Calculated properties

## tetragonal AsBiCs2Sr2 (P4mm)
r2SCAN+rVV10 results
heat of formation: -0.95 eV per atom

## orthorhombic Ac2Ge2O7 (Cmc21)
DFT-r2SCAN results
K0: 128 GPa